Computed values

We ran DFT-r2SCAN on a Si dangling bond (backed by two Si and one O) with added OH near the interface of HfO2 on Si(001) (0.6 Å into the Si from interface 2, the lower (001) face of Si against HfO2) (remark: one site in one model; this method missed its lab check) and found that its O–H bond length in charge state 0 is 0.982 angstrom, its harmonic O-H bond-stretching frequency, q = 0 is 3367 cm^-1, its anharmonic ν̃(O–H) stretch, charge state 0 is 3065 cm^-1, its harmonic ν(O-D) at q = 0 is 2451 cm^-1 and its anharmonic O–D stretching-mode wavenumber (q = 0) is 2293 cm^-1.
When a Si dangling bond (backed by three Si, a centre of the Pb family) near the interface of SiO2 on Si(111) (0.9 Å into the Si from interface 2) is calculated with DFT-HSE06 (remark: one site in one model; shallow levels aren't counted), the preferred charge state for a Fermi level at the Si valence-band edge is 1 e and the stable charge q with the Fermi energy at the bottom of the Si conduction band is -1 e.
When adsorbed CH<sub>2</sub>N on the Ni-terminated (100) surface of δ-Ni<sub>2</sub>Si (axis convention b < a < c) is calculated with rev-vdW-DF2 (remark: this method missed its lab check), the E<sub>form</sub> (ref. CH<sub>4</sub>(g), NH<sub>3</sub>(g), H<sub>2</sub>(g)) is 1.39 eV.
We ran rev-vdW-DF2 on SiBr<sub>2</sub>Cl<sub>2</sub> on (110)-oriented tetragonal MoSi<sub>2</sub> with a mixed Mo/Si terminating layer and found that its ΔE<sub>ZPE</sub>,ads is -0.02 eV, its net Bader charge of the adsorbate is -0.85 e, its ΔWF on adsorption, 1.25 nm² per adsorbate is 0.60 eV and its highest unscaled harmonic adsorbate frequency ω<sub>max</sub> is 494 cm^-1.
We ran PBE0-D3(BJ)//ωB97X-D3(BJ) on the gas-phase dissociative ionization e⁻ + TiEtCl → TiCl + C2H5⁺ + 2 e⁻ (remark: not checked against measurements) and found that its thermochemical onset at 0 K is 10.62 eV.
We ran r2SCAN+rVV10 with HSE06 band edges on the Ni<sub>Mo</sub> defect in 2H-moly disulfide (P6<sub>3</sub>/mmc, #194) (remark: less sure for a partly filled d or f shell; a charge may not be stable; a lower state may be missing; this method missed its lab check) and found that its (-2/-1) level relative to the valence band maximum is 1.25 eV and its (-2/-1) level's depth below the conduction band minimum is 0.23 eV.
We ran r2SCAN+rVV10 on the reaction MoO2Cl2 → MoOCl2* + O* at a full inhibitor layer of butanethiol (bound by BuSH → C4H9* + S* + ½ H2; 2.7 per nm²) on clean W(110) (1.48 nm² cell) (remark: not checked against measurements; the inhibitors move aside, over an unknown barrier) and found that its ΔE, separated reactants → adsorbed products is -3.28 eV.
We ran HSE06 (partly with r2SCAN force constants) + T-matrix and Boltzmann transport on the Er<sub>Si</sub> defect in beta-trisilicon tetranitride (charge -1, no free-carrier scattering, 1e20 defects/cm³, averaged over directions) (remark: the same calculation in r2SCAN missed its lab check on dopants that give free carriers; this method makes the pure crystal's conductivity far too high) and found that its κ<sub>lat</sub> at 300 K with the defects modeled as pure mass disorder is 71.1 W m-1 K-1.
We ran DFT (LDA) on wurtzite AlN alloyed with Ga and La at 4.17% and 4.17% of the cation sites, respectively (stress-free, one quasi-random Al44Ga2La2N48 cell) and found that its κ<sub>⊥</sub> (static, perpendicular to c, fixed strain) is 9.02 and its static relative permittivity ε<sub>r</sub> along c at constant strain is 10.66.
We ran rev-vdW-DF2 on substitutional Ru at the Al site 5.5 Å below the Al-terminated γ-TiAl(110) surface (indices of the four-atom cell) and found that its signed vertical distance of Ru above the clean slab's top atoms is -5.56 angstrom, its displacement Δr of Ru from its nominal lattice site is 0.02 angstrom, its nearest-neighbor Ru–Al distance is 2.76 angstrom, its nearest-neighbor Ru–Ti distance is 2.77 angstrom, its partial charge on Ru from Bader analysis is -2.22 e and its largest atomic displacement in the host lattice is 0.06 angstrom.
When substitutional Zn on Sc sites at the Σ5 (210)[001] STGB in L1₂ Al<sub>3</sub>Sc (2.68 solute atoms per nm²) is calculated with DFT-r2SCAN, the d<sub>min</sub>(Zn-Al) is 2.55 angstrom, the d<sub>min</sub>(Zn-Sc) is 2.87 angstrom and the grain boundary expansion relative to the clean boundary, measured along the boundary normal is -0.04 angstrom.
When gaseous IrO2H2⁺ (singlet, cation of: dihydridodioxoiridium) is calculated with ωB97X-D3(BJ), the Hirshfeld partial charge on iridium is 0.86 e, the partial charge per O atom (Hirshfeld) is -0.06 e and the partial charge per H atom (Hirshfeld) is 0.13 e.
When a shorted capacitor of polar (Pca21) Hf0.5Zr0.5O2 (001) between Ta-ended TaN(111) electrodes (6 cation planes thick, ordered alloy, rock-salt TaN strained to fit the film, abrupt single-domain model, polarization counted from cubic fluorite) is calculated with HSE06 band edges on the r2SCAN+rVV10 line-up (remark: this method missed its lab check; the film is so thin that its interfaces distort its middle; an electrode reconstructed), the electron Schottky barrier height with polarization pointing away from the interface is 1.49 eV, the n-type Schottky barrier with polarisation pointing towards the interface is 2.08 eV, the hole barrier height for polarization directed away from the interface is 4.34 eV and the p-type SBH (polarization into the interface) is 3.75 eV.
When the gas-phase dissociative electron attachment e⁻ + Mg(NEt2)(OH) → Mg(NEt2)⁻ + OH is calculated with ωB97M-V//ωB97X-D3(BJ) (remark: not checked against measurements), the thermochemical onset at 0 K is 3.68 eV.
We ran HSE06 ΔSCF on r2SCAN geometries on an O atom (of a hydroxyl; neighbours Zn at 1.96 Å (which has 4 O), In at 2.17 Å (6 O); H at 0.983 Å; 0.98 Å from the defect) at interstitial H (charge +1; as a hydroxyl; nearest metals Zn at 2.3 Å, Ga at 2.4 Å, In at 2.5 Å, In at 2.8 Å and Zn at 3.0 Å) in InGaZnO<sub>4</sub> quenched into the amorphous state at 3 K ps⁻¹ (remark: a learned potential made the glass; includes a lasting rearrangement of the glass; without the cell's charged background, about 0.2 eV higher per unit of positive charge) and found that its XPS chemical shift ΔE<sub>b</sub> of the O 1s level relative to its mean in the defect-free film is 0.82 eV.
We ran transition-state theory on optB88-vdW//r2SCAN+rVV10 on the reaction HfCp(NMe2)3 → C11H22HfN3* + H* (by C-H scission; HfCp(NMe2)3 = (cyclopentadienyl)tris(dimethylamido)hafnium) at a full inhibitor layer of benzaldehyde (bound by benzaldehyde → C7H5O* + ½ H2; 2.5 per nm²), less one molecule per cell, on clean Ru(0001) (1.57 nm² cell, gas at 10 Pa) (remark: not checked against measurements; an unconfirmed saddle; assumes that the H is carried off; with estimated vibrations) and found that its log10 of the site-normalised net rate (s⁻¹) at 150 °C, parallel reactions not considered is -0.2, its log10 of the site-normalised net rate (s⁻¹) at 250 °C, parallel reactions not considered is -1.5 and its log10 of the site-normalised net rate (s⁻¹) at 350 °C, parallel reactions not considered is -2.3.